PuFe2AsN in Cmcm by r2SCAN => modulus of the Pu atomic spin moment with SO coupling 4.15 μ_B, modulus of the Fe atomic spin moment with SO coupling 2.65 μ_B, modulus of the N atomic spin moment with SO coupling 0.23 μ_B, net μ_spin (SOC) 1.22 μB per formula unit
Al2ZnIr2CoZr3 in Amm2, #38 by r2SCAN => modulus of the Co atomic spin moment with SO coupling 0.94 μ_B